Simulation summary

- Mg-doped rocksalt GaN with 18.8% cation substitution and charge-compensating vacancies on 6.25% of the nitrogen sites, zero pressure, one Ga$_{39}$Mg$_9$N$_{45}$ SQS: r2SCAN+rVV10 effective coordination of Ga atoms 5.1, mean bond length of gallium atoms 2.065 Å, effective coordination of Mg atoms 5.9, mean bond length of magnesium atoms 2.203 Å, effective coordination of N atoms 5.4, mean bond length of nitrogen atoms 2.084 Å
- gas-phase ligand exchange W((CH3)3CN)2(N(CH3)2)2 + BH3 → WH((CH3)3CN)2(N(CH3)2) + BH2N(CH3)2: PBE0-D3(BJ)//ωB97X-D3(BJ) (remark: not checked against measurements) ΔH$_{TS}$ (298 K, singlet, step 2 of 2, vs. separated reactants) -101.2 kJ mol⁻¹
- wurtzite AlN (P63mc), B on Al's site next to Sc on Al's site, charge +1, spin 1/2, about Cs symmetry: r2SCAN on HSE06 geometries combined contribution of all aluminum atoms to the net spin magnetisation 0.01 electrons, combined contribution of all boron atoms to the net spin magnetisation 0.00 electrons, combined contribution of all nitrogen atoms to the net spin magnetisation 1.00 electrons, combined contribution of all scandium atoms to the net spin magnetisation 0.00 electrons
- β-Si$_3$N$_4$(0001) surface terminated with 6.0 NH$_2$ and 6.0 NH per nm², band of the N-H stretch of hydrogen-bonded NH bonded to two Si (one mode per cell) at the reacting site after the step N-HfCl(NH2)2* + NH3 → N-Hf(NH2)3* + HCl (earlier: HfCl4 binds at N-H and loses Cl as HCl, then NH3 replaces the grafted group's Cl with NH2, releasing HCl (twice)), supercell cross-section 1.5 nm²: PBEsol (remark: the product may have lower forms) average length of the stretching bonds 1.049 Å
- short-circuited Pt(111)/Hf$_{0.5}$Zr$_{0.5}$O$_2$(111)/Pt(111) capacitor with the film in the ferroelectric Pca2_1 phase, 6 cation planes thick, ordered alloy, fcc Pt strained to fit the film, abrupt single-domain model, polarization counted from cubic fluorite, polarized from bottom to top, with one O vacancy just under cation plane 2 from the bottom (by its place in the cubic fluorite), on a site that is fourfold in the bulk, one per 45 Å², neutral cell, planes counted from the interface that the polarization points away from: r2SCAN+rVV10 (remark: not checked against measurements; an electrode reconstructed) g(E$_F$) for cation layer 1 0.040 per eV per cation, g(E$_F$) for cation layer 2 0.0021 per eV per cation, g(E$_F$) for cation layer 3 9.3e-05 per eV per cation, g(E$_F$) for cation layer 4 0.00012 per eV per cation, g(E$_F$) for cation layer 5 0.0024 per eV per cation, g(E$_F$) for cation layer 6 0.037 per eV per cation
- zero-bias MIM junction of FE HfO$_2$(001) (Pca2_1) with Zr(0001) on both sides, 8 cation layers thick, hcp Zr strained to match the film, abrupt interfaces, single domain, polarization relative to cubic fluorite: TASK on r2SCAN+rVV10 geometries (remark: the same calculation in r2SCAN+rVV10 missed its lab check; the electrode is strained by up to 7.1%; an electrode reconstructed; includes any change in the interface's bonding) Δφ$_{Bn}$ on switching P from pointing toward the electrode to pointing away from it -0.18 eV
- Si on Ga's site with added H near the interface of SiO2 on the polar faces of GaN, Ga-face GaN(0001)/SiO$_2$, interface no. 1, 3.3 Å on the GaN side: r2SCAN (remark: one site in one model; not checked against measurements) E$_B$ for H relative to H_i 4.8 Å into GaN (E$_F$ at GaN VBM, E$_B$ > 0 bound) 0.28 eV, binding energy of H (positive for bound) referenced to the H interstitial 4.8 Å deep in GaN, E$_F$ at midgap of GaN 0.28 eV, dissociation energy to interstitial H 4.8 Å inside the GaN, Fermi level at the bottom of the GaN conduction band 0.93 eV
- interstitial diffusion of Cu along the (10-12) twin boundary of WC-type TaN: r2SCAN (remark: not checked against measurements; a path might leave an antisite behind) minimum migration barrier over directions, relative to the bulk value -3.81 eV, migration barrier in the easiest direction minus the bulk's, plus the segregation energy -9.02 eV
- cubic Ga$_3$AlP$_4$ (P-43m), point defect Sn$_\text{P}$, alloy with an ordered atomic arrangement: HSE06 (remark: not checked against measurements) zero-phonon energy for electron capture at a centre of charge 0 1.55 eV, d$_{FC}$ (electron capture, initial charge state 0) 0.32 eV, mean phonon energy ħω for electron capture at q = 0 36 meV, HR factor S, lower limit (e⁻ capture, charge state 0) 8.9, classical activation energy for non-radiative electron capture by a centre of charge 0 1.17 eV, luminescence band maximum for radiative capture of an electron by the defect with charge 0 1.23 eV
- gaseous SiF3(OSiH3), name: trifluoro(siloxy)silane: binary-encounter-Bethe (BEB) theory on Hartree-Fock orbitals with an ωB97M-V threshold (remark: this method missed its lab check) maximum total EI cross section 9.51 Å²
- cubic MgO (Fm-3m), vanadium dopant on a Mg site, N↑ − N↓ equivalent to 2 μB at q = +1 and 3 μB at q = 0: r2SCAN (remark: such energies were too low in their lab check) E$_{em}$ for electron capture at q = +1 (vertical, if radiative) 1.41 eV, vertical photoionization energy for electron emission from charge state 0 3.90 eV, E$_{em}$ for hole capture at q = 0 (vertical, if radiative) 1.79 eV, vertical photoionization energy for hole emission from charge state +1 4.29 eV
- C54 TiSi$_2$(001)/TaN(0001) (WC type, Ta-terminated) coincidence interface with Sb at a substitutional Si site, solute density one per 1.38 nm², 7:19 coincidence cell, 4.2° rotation, TaN strained by -1.2% and -1.8%, cell setting with a shortest and c longest: RPBE (remark: the same calculation in r2SCAN missed its lab check; an idealized interface, with no sites tried inside the TaN; the conductor would break within itself first) Rice-Wang change in work of separation per solute atom, solute on the TiSi$_2$ fracture surface (negative if embrittling) -1.20 eV